Simulation summary

r2SCAN run on In9Mg2Ca3 (space group Immm) finished: L* (CIELAB colour) = 86, CIELAB a* = -1, color parameter b* = -2, C* = 2
r2SCAN run on Pt3Rh2Ta3 (space group Immm) finished: L* (CIELAB colour) = 81, CIELAB a* = 0.00, color parameter b* = 2, C* = 2
r2SCAN run on Sn2Ga3AgCa3 (space group P-62m) finished: L* (CIELAB colour) = 84, CIELAB a* = 0.00, color parameter b* = 7, C* = 7
r2SCAN run on Al2Ir2Co2MnZr (space group P-4m2) finished: L* (CIELAB colour) = 76, CIELAB a* = -2, color parameter b* = 2, C* = 3